Relaxed structures from a DFT study of these cases:
- W on Zn's site with added H near the interface of amorphous Al2O3 on amorphous InGaZn4O7
- W on Zn's site near the interface of amorphous Al2O3 on amorphous InGaZn4O7

They can include metastable forms and reference structures, such as a clean host or a free molecule. Learned potentials proposed many of the starting structures, and made any amorphous part.

A periodic cell (Al52Ga11HIn11O155WZn43, charge +2, net moment 1 μB), relaxed in r2SCAN:
274
Lattice="11 0 0 0 11 0 0 0 25.5228" pbc="T T T"
O 2.196 0.318 0.013
Al 3.634 1.353 0.049
Zn 3.588 4.401 0.038
Zn 0.562 1.319 0.158
O 5.527 3.888 0.162
O 8.571 7.768 0.184
Al 10.69 4.584 0.338
Zn 2.286 6.945 0.335
Zn 10.528 7.905 0.398
Zn 5.11 8.649 0.388
Ga 6.657 0.502 0.511
In 7.572 5.838 0.642
O 7.011 9.731 0.607
O 3.228 8.833 0.79
Zn 8.648 2.293 1.393
O 3.018 5.609 1.441
O 6.037 7.214 1.453
O 3.993 1.851 1.716
O 10.452 1.545 1.821
O 7.783 3.979 2.009
O 6.906 1.358 2.123
O 10.874 4.463 2.136
O 0.91 7.598 2.092
In 7.764 8.465 2.144
In 5.74 3.191 2.242
Zn 4.481 6.533 2.375
Zn 1.384 5.695 2.563
O 8.719 6.604 2.57
Zn 2.402 8.871 2.611
Zn 10.7 10.881 2.759
Ga 3.101 0.934 3.049
O 9.56 9.342 3.018
O 1.703 10.671 3.026
Zn 0.384 2.753 3.142
O 4.87 4.86 3.288
In 8.997 4.776 3.549
Zn 10.505 7.648 3.464
O 3.857 7.925 3.651
O 7.014 9.606 3.721
O 2.196 2.389 3.845
Zn 6.358 0.646 3.861
O 4.436 10.957 3.878
O 5.54 2.521 4.365
O 1.978 5.447 4.446
Zn 5.321 8.984 4.472
In 3.478 3.829 4.634
O 10.236 3.352 4.675
Ga 8.693 10.016 4.679
O 10.324 0.153 4.794
Zn 5.775 5.715 4.755
O 1 8.401 4.827
O 9.989 6.335 4.996
Zn 1.127 10.365 5.013
Zn 2.652 7.269 5.056
O 7.587 4.943 5.161
O 7.733 0.508 5.385
O 6.427 7.326 5.511
Zn 4.296 0.473 5.733
In 0.376 4.831 5.721
Ga 8.201 6.721 5.833
Zn 9.469 1.642 5.859
O 8.938 8.645 5.973
O 4.671 4.673 6.092
O 2.434 0.169 6.206
In 6.498 3.251 6.155
O 5.239 9.749 6.336
In 10.861 7.977 6.537
O 1.757 3.567 6.682
O 3.323 7.693 6.831
Zn 6.652 10.997 6.947
Zn 1.525 1.639 6.967
O 5.285 1.558 7.012
O 8.328 2.651 7.148
Zn 5.332 7.943 7.102
O 0.577 6.172 7.433
Zn 2.887 9.578 7.414
O 10.726 1.351 7.551
O 8.668 6.484 7.63
O 0.938 9.238 7.725
Zn 4.585 4.974 8.007
O 6.224 3.946 8.228
Zn 2.307 6.849 8.236
In 8.021 8.839 8.363
Zn 9.754 2.72 8.53
Ga 1.782 3.873 8.524
Zn 4.125 1.343 8.552
Zn 7.2 5.569 8.64
O 5.535 6.672 8.565
Zn 0.108 10.736 8.56
O 7.2 0.146 8.823
Zn 6.916 2.212 8.794
Zn 10.081 5.76 8.838
O 2.418 2.181 8.934
O 3.847 10.4 8.92
O 2.996 5.103 9.129
O 0.102 4.052 9.33
O 9.552 9.996 9.583
O 2.414 7.672 9.945
O 5.431 1.549 10.058
O 8.597 2.23 10.103
O 8.413 5.231 10.079
Zn 5.508 10.534 10.133
Ga 8.437 0.312 10.334
Zn 5.319 7.343 10.313
O 1.137 10.987 10.253
O 10.404 6.958 10.467
In 2.791 9.643 10.656
O 7.457 7.588 10.778
In 2.102 1.706 11.017
Ga 1.123 7.238 11.138
H 7.228 9.305 11.101
Zn 3.406 5.147 11.222
O 4.746 8.942 11.195
Zn 10.719 9.968 11.229
Ga 8.275 3.722 11.261
Zn 0.327 4.395 11.373
O 7.149 10.251 11.364
Ga 5.23 2.554 11.528
O 6.462 3.901 11.526
O 3.529 3.249 11.606
W 8.814 6.813 11.629
O 3.442 0.314 11.84
O 4.867 6.235 11.902
O 9.455 0.242 12.042
O 0.5 2.603 12.01
O 1.086 8.847 12.004
O 9.616 4.999 12.084
O 1.644 5.721 12.076
O 9.342 8.432 12.641
Ga 10.063 1.785 12.935
O 8.421 2.646 12.922
Zn 6.277 5.351 12.852
Zn 4.718 7.952 12.969
Zn 8.148 9.973 13.092
O 5.526 1.661 13.24
Al 4.001 0.545 13.473
O 8 6.325 13.511
Zn 0.055 8.568 13.683
O 2.963 7.562 13.846
Zn 9.691 5.316 14.028
Zn 4.223 3.22 14.148
Al 2.008 6.072 14.083
O 6.264 8.343 14.125
O 0.084 1.15 14.247
Ga 7.062 2.471 14.171
Zn 1.395 2.738 14.17
O 2.998 1.671 14.261
O 2.698 4.435 14.258
O 0.221 6.697 14.263
O 6.181 4.132 14.378
O 4.194 10.006 14.358
O 10.603 3.757 14.477
O 7.243 10.672 14.603
O 1.22 9.636 14.817
Al 7.534 7.413 14.967
Al 2.841 8.926 14.961
Al 5.793 9.776 15.239
Al 0.338 0.02 15.508
O 7.767 1.928 15.794
O 9.056 7.879 15.774
O 9.69 10.449 15.947
Al 8.112 0.227 16.022
O 4.332 5.699 16.017
O 1.817 6.024 16.014
Al 5.894 4.818 16.089
Al 0.201 6.747 16.098
O 4.568 3.23 16.153
Al 10.776 3.804 16.197
Al 2.953 4.435 16.179
O 6.832 6.402 16.197
O 1.495 3.265 16.301
O 5.348 0.178 16.542
O 10.084 5.462 16.595
O 3.173 8.427 16.599
O 6.435 8.935 16.688
O 0.895 0.58 16.989
O 7.38 4.188 17.011
Al 9.715 8.992 16.967
Al 4.838 1.788 17.135
O 0.324 8.228 17.081
O 9.825 2.893 17.282
Al 3.511 6.5 17.428
Al 1.619 1.997 17.558
Al 7.941 2.562 17.572
Al 8.543 5.385 17.575
O 7.734 0.064 17.754
Al 6.424 7.487 17.797
Al 1.919 8.676 17.859
O 3.284 1.535 17.954
O 3.069 4.736 17.953
Al 6.088 10.27 17.988
O 6.154 2.362 18.221
O 5.04 6.552 18.423
O 7.787 6.637 18.567
O 2.422 7.212 18.636
O 9.467 9.453 18.668
O 2.203 10.08 18.837
O 1.083 2.939 18.949
O 8.765 1.931 19.141
Al 10.186 3.088 19.147
O 9.17 4.602 19.118
O 5.949 8.833 19.059
O 5.1 0.157 19.331
Al 8.942 0.166 19.27
Al 3.338 0.359 19.279
Al 2.512 4.192 19.513
Al 5.74 3.114 19.745
O 3.941 3.109 20.119
O 6.458 4.71 20.064
O 1.132 5.305 20.077
Al 5.193 5.946 20.083
O 0.728 8.43 20.135
Al 9.998 8.524 20.066
Al 8.178 5.648 20.177
O 10.676 0.276 20.268
Al 2.018 6.973 20.344
Al 1.18 10.162 20.436
O 9.335 7.013 20.477
O 3.571 5.589 20.641
Al 5.032 8.659 20.574
O 7.753 10.8 20.569
O 2.453 0.434 20.811
Al 6.111 0.358 20.885
O 10.524 3.049 20.976
O 3.301 8.353 20.979
O 5.91 2.083 21.168
O 5.858 7.177 21.186
Al 0.571 4.382 21.44
Al 10.746 1.442 21.69
O 9.534 9.203 21.657
O 5.289 9.997 21.667
Al 4.258 2.638 21.865
O 8.371 5.567 22.04
O 2.187 3.773 22.057
O 1.831 6.653 22.149
Al 9.035 7.314 22.204
Al 8.405 10.486 22.242
O 0.957 10.078 22.369
O 9.234 1.131 22.53
Al 3.291 5.35 22.517
Al 2.357 0.325 22.6
O 3.964 1.159 22.797
O 4.714 4.097 22.823
Al 2.972 8.087 22.754
O 6.835 0.329 22.997
O 1.07 1.619 22.961
O 10.793 4.837 22.979
O 7.635 7.957 23.012
Al 5.976 7.237 23.086
O 4.212 6.848 23.163
Al 8.964 4.588 23.341
O 10.436 7.511 23.303
O 7.559 3.391 23.399
Al 10.62 9.33 23.384
Al 5.073 10.573 23.398
Al 7.898 1.671 23.547
O 3.262 9.854 23.503
Al 0.818 6.368 23.664
Al 1.653 3.272 23.786
O 8.968 9.959 23.913
Al 6.048 4.228 23.996
O 2.29 5.105 24.104
O 5.765 8.882 24.107
O 6.529 5.896 24.217
O 1.936 7.88 24.235
Al 7.706 8.899 24.566
O 3.02 2.744 24.785
Al 2.134 9.574 25.028
O 5.061 0.414 25.097
O 0.393 3.16 25.108
O 9.084 4.751 25.122
O 0.305 9.564 25.104
O 8.025 1.474 25.271
O 0.358 6.152 25.442

A periodic cell (Al52Ga11HIn11O155WZn43, charge +3), relaxed in r2SCAN:
274
Lattice="11 0 0 0 11 0 0 0 25.5228" pbc="T T T"
O 2.206 0.314 0.026
Al 3.641 1.351 0.047
Zn 3.595 4.393 0.037
Zn 0.569 1.311 0.16
O 5.535 3.889 0.16
O 8.578 7.766 0.195
Al 10.698 4.582 0.336
Zn 2.314 6.929 0.311
Zn 10.54 7.903 0.388
Zn 5.119 8.656 0.39
Ga 6.666 0.503 0.508
In 7.575 5.841 0.63
O 7.018 9.732 0.614
O 3.235 8.823 0.789
Zn 8.654 2.305 1.379
O 3.027 5.605 1.443
O 6.052 7.216 1.458
O 3.996 1.863 1.714
O 10.454 1.553 1.827
O 7.787 3.993 2.004
O 6.913 1.368 2.119
O 10.876 4.469 2.138
O 0.906 7.605 2.091
In 5.747 3.197 2.233
In 7.767 8.47 2.155
Zn 4.487 6.542 2.365
Zn 1.385 5.707 2.549
O 8.747 6.624 2.6
Zn 2.395 8.875 2.6
Zn 10.689 10.892 2.767
Ga 3.1 0.944 3.037
O 9.553 9.354 3.049
O 1.702 10.683 3.02
Zn 0.389 2.763 3.14
O 4.893 4.875 3.287
Zn 10.494 7.647 3.447
In 9 4.78 3.543
O 3.864 7.934 3.646
O 7.014 9.606 3.743
Zn 6.369 0.65 3.849
O 2.2 2.397 3.853
O 4.438 10.968 3.872
O 5.531 2.524 4.372
O 1.981 5.458 4.44
Zn 5.298 9.02 4.463
In 3.494 3.848 4.608
O 10.239 3.37 4.679
Ga 8.694 10.023 4.702
O 10.328 0.164 4.814
Zn 5.789 5.741 4.752
O 1.018 8.423 4.813
O 9.99 6.372 5.039
Zn 2.66 7.276 5.043
Zn 1.143 10.39 4.996
O 7.598 4.947 5.166
O 7.731 0.523 5.389
O 6.454 7.331 5.541
Zn 4.301 0.535 5.709
In 0.38 4.855 5.715
Zn 9.466 1.662 5.854
Ga 8.213 6.704 5.863
O 4.675 4.686 6.087
O 8.936 8.681 6.052
O 2.443 0.204 6.198
In 6.495 3.276 6.154
O 5.21 9.764 6.341
In 10.891 8.012 6.517
O 1.735 3.599 6.703
O 3.331 7.693 6.824
Zn 6.626 0.018 6.928
Zn 1.52 1.673 6.936
O 5.28 1.585 7.025
Zn 5.333 7.944 7.092
O 8.319 2.662 7.153
O 0.575 6.204 7.448
Zn 2.93 9.6 7.37
O 10.731 1.381 7.553
O 8.647 6.462 7.675
O 0.98 9.242 7.732
Zn 4.573 4.986 7.998
O 6.221 3.967 8.247
Zn 2.305 6.884 8.235
In 8.028 8.855 8.321
Zn 9.744 2.733 8.525
Ga 1.759 3.9 8.537
Zn 0.133 10.752 8.521
Zn 4.103 1.365 8.553
O 5.52 6.684 8.576
Zn 7.181 5.582 8.692
O 7.201 0.148 8.803
Zn 6.897 2.216 8.774
Zn 10.089 5.788 8.814
O 3.854 10.415 8.91
O 2.404 2.214 8.95
O 2.985 5.123 9.134
O 0.068 4.106 9.351
O 9.572 10.018 9.558
O 2.405 7.682 9.961
O 5.43 1.544 10.054
O 8.589 2.238 10.1
Zn 5.521 10.528 10.087
O 1.155 0.004 10.228
O 8.371 5.288 10.188
Ga 8.439 0.311 10.301
Zn 5.25 7.346 10.308
O 10.359 6.992 10.529
In 2.797 9.664 10.633
O 7.399 7.507 10.928
In 2.099 1.716 11.022
H 7.219 9.277 11.074
Zn 3.381 5.133 11.202
Ga 1.128 7.251 11.162
O 4.74 8.956 11.191
Zn 10.746 10.03 11.197
Ga 8.244 3.688 11.282
O 7.161 10.224 11.332
Zn 0.313 4.385 11.395
Ga 5.214 2.533 11.531
O 6.436 3.894 11.535
O 3.521 3.246 11.621
W 8.826 6.792 11.683
O 3.426 0.317 11.848
O 4.815 6.241 11.904
O 9.445 0.233 12.042
O 0.47 2.592 11.992
O 1.052 8.868 12.002
O 9.598 5.004 12.133
O 1.617 5.716 12.072
O 9.352 8.365 12.572
O 8.405 2.627 12.92
Zn 6.166 5.321 12.868
Ga 10.056 1.786 12.954
Zn 4.701 7.974 12.965
Zn 8.129 10.023 13.059
O 5.519 1.649 13.245
Al 3.992 0.528 13.48
O 7.982 6.318 13.464
Zn 0.1 8.563 13.698
O 2.943 7.56 13.841
Zn 9.695 5.309 14.091
Al 2.009 6.059 14.09
O 6.266 8.348 14.103
O 0.101 1.116 14.228
Ga 7.049 2.46 14.18
Zn 1.399 2.712 14.189
Zn 4.212 3.198 14.16
O 2.692 4.418 14.25
O 2.997 1.648 14.284
O 0.213 6.691 14.256
O 6.184 4.128 14.384
O 4.197 9.988 14.358
O 10.583 3.71 14.468
O 7.249 10.667 14.596
O 1.234 9.633 14.837
Al 7.501 7.424 14.983
Al 2.848 8.912 14.979
Al 5.798 9.776 15.241
Al 0.339 0.013 15.518
O 9.057 7.878 15.72
O 7.77 1.921 15.789
O 9.69 10.433 15.933
Al 8.119 0.221 16.02
O 4.322 5.687 16.01
O 1.805 5.999 16
Al 5.885 4.803 16.102
Al 0.203 6.731 16.099
O 4.574 3.219 16.154
Al 10.771 3.773 16.193
Al 2.947 4.426 16.183
O 6.817 6.387 16.182
O 1.492 3.25 16.297
O 5.356 0.162 16.538
O 10.066 5.444 16.551
O 3.172 8.4 16.609
O 6.471 8.92 16.671
O 0.872 0.585 16.999
O 7.377 4.175 17.013
Al 9.705 8.975 16.956
Al 4.84 1.774 17.139
O 0.314 8.207 17.076
O 9.815 2.884 17.285
Al 3.523 6.488 17.438
Al 1.622 1.988 17.569
Al 7.937 2.544 17.58
Al 8.55 5.357 17.581
O 7.74 0.069 17.749
Al 6.43 7.476 17.799
O 3.286 1.52 17.95
Al 1.911 8.655 17.874
O 3.069 4.724 17.95
Al 6.101 10.265 17.992
O 6.154 2.352 18.22
O 5.053 6.528 18.419
O 7.803 6.631 18.546
O 2.423 7.19 18.637
O 9.462 9.443 18.655
O 2.207 10.072 18.827
O 1.083 2.936 18.948
O 5.942 8.819 19.042
O 8.764 1.927 19.15
O 9.184 4.598 19.118
Al 10.189 3.077 19.156
O 5.11 0.148 19.328
Al 8.952 0.161 19.274
Al 3.346 0.345 19.277
Al 2.518 4.188 19.519
Al 5.747 3.108 19.747
O 3.947 3.104 20.115
O 6.471 4.704 20.06
O 1.135 5.298 20.08
Al 5.2 5.936 20.088
O 0.73 8.425 20.111
Al 9.998 8.52 20.058
Al 8.186 5.641 20.179
O 10.678 0.269 20.261
Al 2.021 6.963 20.347
Al 1.184 10.156 20.43
O 9.331 7.013 20.472
O 3.576 5.583 20.639
Al 5.034 8.654 20.57
O 7.756 10.786 20.564
O 2.457 0.427 20.804
Al 6.119 0.354 20.893
O 10.53 3.04 20.98
O 3.302 8.348 20.971
O 5.915 2.079 21.168
O 5.865 7.174 21.18
Al 0.577 4.373 21.443
Al 10.752 1.432 21.691
O 9.543 9.197 21.653
O 5.291 9.989 21.664
Al 4.261 2.635 21.864
O 8.382 5.562 22.039
O 2.195 3.767 22.058
O 1.834 6.649 22.148
Al 9.04 7.311 22.203
Al 8.408 10.476 22.239
O 0.963 10.069 22.358
O 9.237 1.121 22.524
Al 3.298 5.348 22.519
Al 2.363 0.319 22.595
O 3.97 1.153 22.792
O 4.721 4.096 22.818
Al 2.974 8.087 22.75
O 6.838 0.325 22.988
O 1.076 1.611 22.961
O 10.802 4.829 22.983
O 7.641 7.954 23.012
Al 5.981 7.238 23.084
O 4.217 6.85 23.158
Al 8.973 4.582 23.34
O 10.44 7.507 23.304
O 7.567 3.388 23.397
Al 10.626 9.327 23.38
Al 5.077 10.569 23.396
Al 7.902 1.666 23.539
O 3.266 9.852 23.503
Al 0.821 6.364 23.663
Al 1.658 3.265 23.786
O 8.973 9.954 23.911
Al 6.056 4.226 23.99
O 2.3 5.104 24.105
O 5.774 8.881 24.11
O 6.533 5.895 24.213
O 1.939 7.88 24.231
Al 7.713 8.896 24.569
O 3.029 2.739 24.778
Al 2.14 9.572 25.029
O 5.068 0.412 25.097
O 0.402 3.155 25.113
O 9.09 4.749 25.123
O 0.312 9.566 25.099
O 8.032 1.472 25.265
O 0.369 6.149 25.443

A periodic cell (Al52Ga11HIn11O155WZn43, charge +1, net moment 2 μB), relaxed in r2SCAN:
274
Lattice="11 0 0 0 11 0 0 0 25.5228" pbc="T T T"
Al 3.631 1.352 0.036
Zn 3.577 4.4 0.042
Zn 0.559 1.324 0.173
O 5.514 3.878 0.153
O 8.567 7.765 0.177
Al 10.684 4.579 0.335
Zn 2.254 6.964 0.369
Zn 10.518 7.899 0.419
Zn 5.102 8.641 0.393
Ga 6.647 0.496 0.514
O 7.007 9.726 0.604
In 7.568 5.829 0.653
O 3.22 8.845 0.788
Zn 8.635 2.286 1.399
O 3.011 5.609 1.436
O 6.026 7.212 1.448
O 3.985 1.841 1.702
O 10.439 1.535 1.809
O 7.766 3.973 2
O 6.898 1.353 2.12
O 10.87 4.455 2.127
O 0.911 7.59 2.082
In 7.758 8.456 2.151
In 5.725 3.188 2.252
Zn 4.476 6.522 2.386
O 8.703 6.586 2.545
Zn 1.383 5.673 2.578
Zn 2.405 8.87 2.623
Zn 10.694 10.875 2.758
Ga 3.098 0.935 3.048
O 9.56 9.325 3.016
O 1.7 10.669 3.006
Zn 0.375 2.744 3.144
O 4.857 4.853 3.3
In 8.987 4.766 3.546
Zn 10.521 7.647 3.476
O 3.858 7.925 3.65
O 7.018 9.608 3.723
O 2.187 2.381 3.84
Zn 6.368 0.648 3.869
O 4.438 10.954 3.866
O 5.55 2.509 4.369
O 1.967 5.454 4.456
Zn 5.316 8.994 4.473
O 10.219 3.338 4.668
In 3.457 3.827 4.671
Ga 8.699 10.012 4.686
O 10.326 0.148 4.786
Zn 5.774 5.719 4.76
O 1.011 8.41 4.821
O 9.98 6.348 4.987
Zn 1.136 10.377 5.003
Zn 2.656 7.262 5.063
O 7.586 4.949 5.164
O 7.74 0.503 5.394
O 6.435 7.336 5.506
Zn 4.302 0.505 5.715
In 0.361 4.823 5.733
Zn 9.47 1.652 5.848
Ga 8.208 6.723 5.833
O 8.947 8.656 5.994
O 4.689 4.677 6.102
O 2.444 0.173 6.197
In 6.503 3.257 6.159
O 5.225 9.759 6.337
In 10.88 7.991 6.54
O 1.795 3.575 6.675
O 3.337 7.69 6.834
Zn 1.533 1.651 6.947
Zn 6.649 10.996 6.949
O 5.293 1.562 7.015
Zn 5.344 7.942 7.098
O 8.331 2.655 7.153
O 0.577 6.183 7.447
Zn 2.922 9.587 7.394
O 10.737 1.354 7.541
O 8.66 6.483 7.635
O 0.972 9.234 7.741
Zn 4.586 4.977 8.012
O 6.223 3.944 8.248
Zn 2.308 6.861 8.24
In 8.005 8.82 8.348
Zn 4.129 1.355 8.546
Zn 9.767 2.732 8.515
Ga 1.792 3.881 8.521
Zn 0.125 10.74 8.544
Zn 7.203 5.565 8.643
O 5.538 6.673 8.571
O 7.204 0.173 8.824
Zn 6.927 2.217 8.793
Zn 10.087 5.761 8.832
O 2.429 2.192 8.949
O 3.861 10.408 8.923
O 3.003 5.108 9.148
O 0.113 4.054 9.342
O 9.562 9.994 9.567
O 2.436 7.669 9.96
O 5.429 1.551 10.065
O 8.62 2.229 10.108
O 8.421 5.235 10.085
Zn 5.525 10.536 10.114
Ga 8.449 0.309 10.313
Zn 5.313 7.351 10.311
O 1.143 10.993 10.252
O 10.409 6.964 10.467
In 2.798 9.652 10.646
O 7.454 7.581 10.801
In 2.11 1.715 11.016
Ga 1.13 7.237 11.137
H 7.237 9.302 11.092
Zn 3.409 5.149 11.211
O 4.753 8.95 11.2
Zn 10.726 9.958 11.204
Ga 8.29 3.721 11.257
Zn 0.339 4.395 11.366
O 7.162 10.248 11.356
Ga 5.241 2.556 11.531
O 6.479 3.895 11.539
W 8.822 6.811 11.632
O 3.545 3.256 11.655
O 3.431 0.316 11.855
O 4.869 6.236 11.905
O 9.466 0.231 12.036
O 0.517 2.608 12.038
O 1.088 8.848 12.004
O 9.63 5.001 12.088
O 1.648 5.728 12.095
O 9.345 8.428 12.655
Zn 6.283 5.354 12.847
Ga 10.068 1.769 12.921
O 8.434 2.645 12.929
Zn 4.715 7.954 12.962
Zn 8.156 9.976 13.082
O 5.53 1.659 13.25
Al 3.997 0.551 13.481
O 8.001 6.319 13.521
Zn 0.062 8.574 13.678
O 2.965 7.566 13.854
Zn 9.694 5.325 14.027
Zn 4.216 3.228 14.124
Al 2.008 6.075 14.078
O 6.255 8.335 14.133
Ga 7.067 2.475 14.167
Zn 1.391 2.744 14.161
O 0.065 1.167 14.269
O 2.995 1.672 14.281
O 2.695 4.439 14.271
O 0.227 6.708 14.28
O 6.184 4.133 14.378
O 4.195 10.011 14.363
O 10.621 3.786 14.492
O 7.248 10.66 14.604
O 1.223 9.646 14.818
Al 7.531 7.409 14.966
Al 2.842 8.933 14.962
Al 5.793 9.771 15.236
Al 0.338 0.026 15.513
O 7.765 1.925 15.794
O 9.043 7.882 15.785
Al 8.111 0.224 16.02
O 4.337 5.698 16.021
O 1.83 6.03 16.029
O 9.691 10.451 15.954
O 4.568 3.231 16.147
Al 5.895 4.815 16.084
Al 0.214 6.747 16.109
Al 10.785 3.815 16.208
Al 2.96 4.428 16.18
O 6.836 6.399 16.204
O 1.499 3.266 16.311
O 5.349 0.18 16.542
O 10.093 5.472 16.618
O 3.171 8.435 16.601
O 6.42 8.933 16.692
O 0.894 0.578 16.998
O 7.382 4.187 17.008
Al 9.713 8.992 16.968
Al 4.836 1.789 17.128
O 0.324 8.234 17.082
O 9.826 2.897 17.282
Al 3.5 6.497 17.423
Al 1.62 1.997 17.561
Al 7.942 2.563 17.566
Al 8.538 5.391 17.575
O 7.732 0.056 17.753
Al 6.417 7.487 17.798
Al 1.919 8.68 17.859
O 3.286 1.533 17.954
O 3.073 4.73 17.957
Al 6.084 10.27 17.989
O 6.153 2.361 18.215
O 5.029 6.559 18.424
O 7.777 6.636 18.574
O 2.414 7.212 18.633
O 9.466 9.45 18.669
O 2.204 10.08 18.841
O 1.081 2.936 18.953
O 8.763 1.927 19.134
Al 10.181 3.088 19.144
O 9.16 4.599 19.117
O 5.95 8.833 19.062
O 5.1 0.157 19.336
Al 8.939 0.163 19.267
Al 3.339 0.36 19.283
Al 2.511 4.192 19.519
Al 5.737 3.108 19.741
O 3.939 3.1 20.118
O 6.451 4.705 20.058
O 1.124 5.307 20.071
Al 5.186 5.942 20.078
O 0.726 8.431 20.134
Al 9.996 8.52 20.065
Al 8.171 5.647 20.177
O 10.673 0.276 20.266
Al 2.013 6.973 20.342
Al 1.177 10.163 20.439
O 9.338 7.008 20.474
O 3.565 5.583 20.635
Al 5.031 8.652 20.573
O 7.752 10.798 20.566
O 2.451 0.43 20.813
Al 6.112 0.354 20.896
O 10.515 3.05 20.971
O 3.3 8.345 20.975
O 5.912 2.081 21.164
O 5.857 7.169 21.182
Al 0.562 4.384 21.435
Al 10.741 1.443 21.687
O 9.529 9.2 21.652
O 5.286 9.988 21.666
Al 4.26 2.633 21.863
O 2.179 3.774 22.043
O 8.362 5.567 22.035
O 1.827 6.652 22.144
Al 9.033 7.312 22.202
Al 8.404 10.483 22.239
O 0.949 10.079 22.37
O 9.229 1.13 22.526
Al 3.285 5.344 22.514
Al 2.351 0.324 22.606
O 3.963 1.153 22.79
O 4.711 4.094 22.814
Al 2.971 8.079 22.754
O 1.068 1.623 22.946
O 6.83 0.327 22.982
O 10.782 4.839 22.968
O 7.631 7.957 23.006
Al 5.975 7.23 23.086
O 4.211 6.84 23.154
Al 8.955 4.588 23.339
O 10.436 7.508 23.293
O 7.551 3.388 23.39
Al 10.617 9.324 23.39
Al 5.068 10.56 23.397
Al 7.89 1.668 23.544
O 3.259 9.845 23.492
Al 0.818 6.365 23.666
Al 1.649 3.271 23.779
O 8.964 9.956 23.908
Al 6.04 4.225 23.997
O 2.281 5.098 24.091
O 5.759 8.874 24.105
O 6.529 5.891 24.211
O 1.939 7.871 24.235
Al 7.702 8.895 24.568
O 3.022 2.745 24.768
Al 2.128 9.57 25.023
O 5.056 0.407 25.086
O 0.391 3.16 25.096
O 9.078 4.746 25.115
O 0.301 9.549 25.102
O 8.011 1.469 25.265
O 0.347 6.148 25.433
O 2.188 0.323 25.489
